Calculated properties

monoclinic PuLa2Cs3S6 in #12 was studied in HSE, where its calculated smallest direct gap equals 2.69 eV.